Simulation summary

When a Zn_Al center in TiNi2Al [P63/mmc] (1 in 8) is calculated with r2SCAN+SOC, the density of states within about 0.4 eV of the Fermi level is 0.648 states/eV per atom.
We ran LDA on a neutral C_Al center in LaMn2Al2C [P4/mmm] (24-atom cell, from the pure elements) (remark: doubtful: it includes the strain energy of another functional's geometry) and found that its formation energy is 1.7 eV.
We ran TM on a neutral v_Mn center in Na2MnNiO4 [P2/m] (32-atom cell) and found that its computed widest gap near the Fermi level is 0.346 eV and its computed gap between filled and empty levels is 0.346 eV.
When a neutral v_Al center (site 5 of 7) in Al7P3As4 [R3m] (42-atom cell, from the pure elements) is calculated with rMS-RPBEl (remark: doubtful: it includes the strain energy of another functional's geometry), the formation energy is 4.2 eV.
We ran PBEsol on Zr3Co8In [P3m1] and found that its density of states within about 0.4 eV of the Fermi level is 1.264 states/eV per atom, its spin polarisation near the Fermi level is -23.58 %, its shear modulus (Hill average) is 77.39 GPa, its Young's modulus (Hill average) is 204.2 GPa, its elastic constant C11 is 307.7 GPa and its elastic constant C12 is 148.2 GPa.
When Ti3VRu8Ni4 [I4/mmm] is calculated with optB86b-vdW, the computed band gap is 0.0 eV.
We ran PBEsol on Hf substituting for V in a sheet of V2CdBr6 (1 in 10) and found that its computed gap between filled and empty levels is 0.468 eV.
When Zr8N3O2 [C2/m] is calculated with WC, the density of states within about 0.4 eV of the Fermi level is 0.531 states/eV per atom.
When the In2SnSe (110) surface [I-42d] (9.0 Å film) is calculated with HSE06, the ionization potential is 4.8 eV.
When Cs5AgBr4 [I4/mmm] is calculated with PBEsol, the bulk modulus is 11 GPa.
When YScAgCu [F-43m] is calculated with SevenNet-l3i5 (machine-learned potential), the volume is 21 Å³ per atom.
We ran vdW-DF2 on a sheet of VTe2 [R3m] (3 layers) and found that its density of states within about 0.2 eV of the Fermi level is 0.312 states/eV per atom, its spin polarisation near the Fermi level is -52.77 % and its largest spin moment on one atom is 0.960 μB.